Calculated properties

| Formula | Symmetry | Case | Functional | Result |
|---|---|---|---|---|
| orthorhombic CsCdPuS$_{3}$ | Cmcm, no. 63 | - | r2SCAN+rVV10 | enthalpy of formation -1.57 eV/atom |
| monoclinic barium triselenide | C2/m, no. 12 | - | r2SCAN+rVV10 | Se–Se nearest-neighbor distance 2.63 Å; nearest-neighbour Ba–Se distance 3.37 Å |
| rhombohedral Rb$_{2}$Mo$_{9}$S$_{11}$ | R$\bar{3}$c, no. 167 | - | DFT (r2SCAN) | main component V$_{zz}$ of the EFG tensor at Rb 1.90 ×10²¹ V/m²; rubidium electric field gradient (EFG) asymmetry parameter 0.00; unsigned quadrupole coupling constant (QCC) of Rb 6.13 MHz; highest ν$_{NQR}$(Rb) 3.07 MHz |
| tetragonal Ba$_{2}$Cu$_{3}$O$_{2}$Se$_{2}$ | I4/mmm, no. 139 | - | hybrid DFT (HSE06) | largest unsigned sphere-projected magnetic moment among copper sites 0.66 μB |
| RbLiCN2 | P2/c | - | DFT (r2SCAN) | hull distance 47 meV/atom; cohesive energy E$_{c}$ 4.52 eV/atom; theoretical density 2.98 g/cm³ |
| RbAs4O6I | P6/mmm | - | r2SCAN+rVV10 | hull distance 0.0 meV/atom; cohesive energy E$_{c}$ 4.05 eV/atom; theoretical density 4.54 g/cm³; formation energy E$_{f}$ calculated with spin–orbit coupling (SOC) -1.411 eV/atom |
| orthorhombic EuCu$_{4}$Ga | Cmmm, no. 65 | - | DFT (r2SCAN) | unsigned quadrupole coupling constant (QCC) of Ga 6.94 MHz; highest ν$_{NQR}$(Ga) 3.80 MHz |
| Bi$_2$IrMg$_6$ | P-62m | - | DFT (r2SCAN) | density of states at the Fermi level with spin-orbit coupling 0.52 per eV per atom |
| monoclinic NaRuO$_{2}$F$_{2}$ | P2$_{1}$/c, no. 14 | - | DFT (r2SCAN) | hull distance 0.0 meV/atom; cohesive energy E$_{c}$ 4.40 eV/atom; theoretical density 4.38 g/cm³ |
| monoclinic KNaYF$_{5}$ | C2/c, no. 15 | - | DFT (r2SCAN) | unsigned quadrupole coupling constant (QCC) of Na 2.43 MHz; highest ν$_{NQR}$(Na) 1.28 MHz; main component V$_{zz}$ of the EFG tensor at Y 6.51 ×10²¹ V/m²; yttrium electric field gradient (EFG) asymmetry parameter 0.88 |
| orthorhombic CH$_{4}$AgClN$_{2}$S | Pbca, no. 61 | - | r2SCAN + SOC | valence-band spin splitting 0.00 meV; spin-splitting parameter α of the valence band 0.00 eV Å; energy separation of the spin-split conduction bands 0.00 meV; conduction band spin splitting parameter α$_{c}$ 0.00 eV Å |
| orthorhombic YSc$_{2}$Zr | Amm2, no. 38 | - | DFT (r2SCAN) | mean atoms-in-molecules (AIM) basin volume for Y 22.6 Å³; mean atoms-in-molecules (AIM) basin volume for Sc 20.2 Å³; mean atoms-in-molecules (AIM) basin volume for Zr 41.1 Å³ |
| orthorhombic Mg$_{2}$AlB$_{6}$ | Pbam, no. 55 | - | DFT (r2SCAN) | solar-weighted absorptance of an optically thick sample 40 %; daylight transmission at 10 nm thickness 45 %; bandwidth of hyperbolic dispersion 0.00 eV; interband ε$_{2}$ averaged over 800–2500 nm 20 |
| AgSiF₆ | P1̄ | - | DFT (r2SCAN) | single-crystal elastic constant C24 12.1 GPa; single-crystal elastic constant C25 -10.6 GPa; single-crystal elastic constant C26 -2.7 GPa; single-crystal elastic constant C34 -12.4 GPa; single-crystal elastic constant C35 4.6 GPa; single-crystal elastic constant C36 0.4 GPa |
| monoclinic La$_{2}$AuS$_{4}$ | P2$_{1}$/c, no. 14 | - | DFT (r2SCAN) | mean atoms-in-molecules (AIM) basin volume for La 20.6 Å³; mean atoms-in-molecules (AIM) basin volume for Au 22.7 Å³; mean atoms-in-molecules (AIM) basin volume for S 24.6 Å³ |
| trigonal Cs$_{2}$PbF$_{6}$ | P$\bar{3}$m1, no. 164 | - | DFT (r2SCAN) | Cs 5p orbital occupancy per atom 5.9; DOS-weighted average of E − E$_{VBM}$ over occupied Cs 5p states -3.76 eV; Pb 6s orbital occupancy per atom 0.8; DOS-weighted average of E − E$_{VBM}$ over occupied Pb 6s states -5.42 eV; Pb 6p orbital occupancy per atom 0.7; DOS-weighted average of E − E$_{VBM}$ over occupied Pb 6p states -2.16 eV |
| monoclinic Rb$_{3}$CeAc$_{2}$S$_{6}$ | C2/m, no. 12 | - | r2SCAN+rVV10 | net magnetic moment μ 0.08 Bohr magnetons per atom |
| monoclinic K$_{2}$Cu(C$_{2}$O$_{4}$)$_{2}$·4H$_{2}$O | P2$_{1}$/c, no. 14 | - | r2SCAN+U+rVV10 | hull distance 49 meV/atom; theoretical density 2.31 g/cm³ |
| PbCuPuS3 | P21/m | - | DFT (r2SCAN) | effective mass of holes in the a direction 1.1 mₑ; b-axis hole mass m$_{h}$,b 3.6 mₑ; m$_{h}$* (⊥ ab plane) 18 mₑ |
| hexagonal YCuSi | P$\bar{6}$m2, no. 187 | - | DFT (r2SCAN) | real part of the dielectric function at 633 nm -6.4; Im(ε) at 633 nm 7.4 |
| CrCoAlB2 | Amm2 | - | DFT (r2SCAN) | B 2p orbital occupancy per atom 2.6; E$_{F}$-referenced center of mass of the occupied B 2p partial DOS -5.78 eV |
| monoclinic SnOF$_{2}$ | P2$_{1}$, no. 4 | 119Sn Mössbauer effect | DFT (r2SCAN) | mean isomer shift δ with respect to CaSnO$_{3}$ or SnO$_{2}$ -0.01 mm/s |
| UGa3 | Pm-3m | - | DFT (r2SCAN) | ω$_{p}$ 5.16 eV; √⟨v_F²⟩ 6.80 ×10⁵ m/s; ρλ 13.5 ×10⁻¹⁶ Ω m² |
| monoclinic Am$_{3}$TaO$_{6}$ | P2$_{1}$/c, no. 14 | - | DFT (r2SCAN) | electron band mass 13.00 mₑ |